[r2SCAN with HSE06's shift] amorphous S0.67Ge0.17Se0.16 (remark: a learned potential made the glass): n at 1550 nm = 2.118
[DFT (r2SCAN)] amorphous hafnium magnesium strontium oxynitride (Mg/(Hf+Mg+Sr) = 0.12, Sr/(Hf+Mg+Sr) = 0.08, N/(N+O) = 0.06) (remark: a learned potential made the glass): static relative permittivity εr = 19.4